Simulation summary

When WNi6In in P4/mmm is calculated with DFT-PBEsol, the minimum optical phonon frequency ω_min at the Γ point (imaginary modes negative) is 113.1 cm-1, the basal-plane resistivity due to electron-phonon scattering at 300 K is 40.78 μΩ-cm, the c-axis electron-phonon resistivity at 300 K is 59.02 μΩ-cm, the λ is 0.254 and the electron MFP at 300 K is 4.376 nm.
We ran DFT (LDA) on YAlSn in P-6m2 and found that its average volume per atom is 22.6 Å³ per atom.
We ran PET-OMat-S (machine-learned potential) on NaAlAsH in P6_3mc (on the lattice of NaAlPH) and found that its minimum optical phonon frequency ω_min at the Γ point (imaginary modes negative) is 60.01 cm-1.
When BaMg3La2 in P4/mmm is calculated with DFT (LDA), the N(E) within ~0.2 eV of E_F is 0.894 states/eV per atom.
When Si4CGe3 in P3m1 is calculated with DFT-HSE06, the ΔH_f is 0.32 eV per atom.
When LaAgCdAs2 in P3m1 is calculated with DFT-PBEsol (remark: without LO-TO splitting), the highest-frequency Γ mode without LO–TO splitting is 182 cm-1.
When KNa2ZnH5 in Immm is calculated with PET-OMat-S (machine-learned potential), the minimum optical phonon frequency ω_min at the Γ point (imaginary modes negative) is 86.73 cm-1.
Measurements on InAs0.4Sb0.6 (alloy, F-43m) find an optical gap of 0.1 eV (298 K, approximate composition of gap minimum; may be raised by Moss-Burstein shift, optical absorption). When ordered InAs0.4Sb0.6 in R-3m is calculated with DFT-HSE06, the theoretical band-gap energy is 0.00 eV.